{"compound": "Li3Mn2US6", "space_group": "C2/m", "method": "r2SCAN", "unsigned on-site spin magnetic moment (Mn, w/ SOC) [Bohr magnetons]": 4.31, "unsigned on-site spin magnetic moment (U, w/ SOC) [Bohr magnetons]": 1.09}
{"compound": "CaReBr6", "space_group": "R-3", "method": "r2SCAN+rVV10", "unsigned on-site spin magnetic moment (Re, w/ SOC) [Bohr magnetons]": 1.88}
{"compound": "Ce2UPu3N6", "space_group": "C2/m", "method": "r2SCAN", "unsigned on-site spin magnetic moment (Ce, w/ SOC) [Bohr magnetons]": 0.49, "unsigned on-site spin magnetic moment (U, w/ SOC) [Bohr magnetons]": 0.66, "unsigned on-site spin magnetic moment (Pu, w/ SOC) [Bohr magnetons]": 4.17, "total spin magnetic moment with spin-orbit coupling [μB per formula unit]": 0.65}
{"compound": "HfVF6", "space_group": "Fm-3m", "method": "r2SCAN+U", "unsigned on-site spin magnetic moment (V, w/ SOC) [Bohr magnetons]": 2.27}
{"compound": "YTaGe", "space_group": "P4/nmm", "method": "r2SCAN", "unsigned on-site spin magnetic moment (Y, w/ SOC) [Bohr magnetons]": 0.22, "total spin magnetic moment with spin-orbit coupling [μB per formula unit]": 0.65}
{"compound": "Fr2Pu3O8(TeO3)2", "space_group": "P-1", "method": "r2SCAN+U", "unsigned on-site spin magnetic moment (Pu, w/ SOC) [Bohr magnetons]": 1.56, "total spin magnetic moment with spin-orbit coupling [μB per formula unit]": 5.63}
{"compound": "C12H8CuI2N2O4", "space_group": "P21/c", "method": "r2SCAN+rVV10", "unsigned on-site spin magnetic moment (Cu, w/ SOC) [Bohr magnetons]": 0.64}
{"compound": "TiPdCuAu", "space_group": "I-4m2", "method": "r2SCAN", "unsigned on-site spin magnetic moment (Ti, w/ SOC) [Bohr magnetons]": 0.45, "total spin magnetic moment with spin-orbit coupling [μB per formula unit]": 0.63}
{"compound": "Na3Tl3MnCl8", "space_group": "R-3m", "method": "r2SCAN+U+rVV10", "unsigned on-site spin magnetic moment (Mn, w/ SOC) [Bohr magnetons]": 4.52}
{"compound": "Sr7YbIr2O12", "space_group": "R32", "method": "r2SCAN", "unsigned on-site spin magnetic moment (Yb, w/ SOC) [Bohr magnetons]": 0.66, "unsigned on-site spin magnetic moment (Ir, w/ SOC) [Bohr magnetons]": 0.23, "total spin magnetic moment with spin-orbit coupling [μB per formula unit]": 1.61}
{"compound": "RhPd14Sb", "space_group": "Amm2", "method": "r2SCAN", "unsigned on-site spin magnetic moment (Rh, w/ SOC) [Bohr magnetons]": 0.80, "total spin magnetic moment with spin-orbit coupling [μB per formula unit]": 3.80}
{"compound": "ZrNi4Pt", "space_group": "F-43m", "method": "r2SCAN", "unsigned on-site spin magnetic moment (Ni, w/ SOC) [Bohr magnetons]": 0.38, "total spin magnetic moment with spin-orbit coupling [μB per formula unit]": 1.38}